Simulation summary

formula; case; functional; remark; result
polar Pca2₁ HfO₂ containing Sr on 6.25% of cation sites together with compensating O-site vacancies on 3.12% of O sites; ε_biax = 0%, (001) film, one Hf₃₀Sr₂O₆₂ SQS, monodomain, axes: 1 long, 3 along P (P = 0 in fluorite); PBEsol; not checked against measurements; "piezoelectric constant e33 -1.30 C m⁻²; piezoelectric constant e31 -1.30 C m⁻²; piezoelectric constant e32 -1.57 C m⁻²; piezoelectric constant e15 -0.28 C m⁻²; piezoelectric constant e24 0.50 C m⁻²"
polar orthorhombic HfO₂ with both Sn substitution (6.25% of cation sites) and uncompensated O-site vacancies (1.56% of O sites); cell and ions relaxed to zero stress, single Hf₃₀Sn₂O₆₃ SQS cell, single-domain state, 1 along the long axis, 3 along P measured from the fluorite phase; HSE06; not checked against measurements; "piezoelectric constant e33 -1.36 C m⁻²; piezoelectric constant e31 -2.35 C m⁻²; piezoelectric constant e32 -1.60 C m⁻²; piezoelectric constant e15 -0.41 C m⁻²; piezoelectric constant e24 0.48 C m⁻²"
HfO₂ doped with 6.25% Mo (cation-site basis) in the polar orthorhombic Pca2_1 phase, with 3.12% cation vacancies (cation-site basis) as charge compensation; cell and ions relaxed to zero stress, single Hf₂₉Mo₂O₆₄ SQS cell, single-domain state, 1 along the long axis, 3 along P measured from the fluorite phase; LDA; not checked against measurements; "piezoelectric constant e33 -1.43 C m⁻²; piezoelectric constant e31 -1.55 C m⁻²; piezoelectric constant e32 -1.29 C m⁻²; piezoelectric constant e15 -0.19 C m⁻²; piezoelectric constant e24 0.63 C m⁻²"
lanthanum-doped wurtzite AlN (33.3% of cation sites); (0001) monodomain film, in-plane biaxial strain -1%, a single quasi-random Al₃₂La₁₆N₄₈ configuration; PBEsol; not checked against measurements; "piezoelectric constant e33 1.11 C m⁻²; piezoelectric constant e31 -0.89 C m⁻²; piezoelectric constant e15 -0.89 C m⁻²; piezoelectric stress constant e31,f of a clamped thin film -1.37 C m⁻²"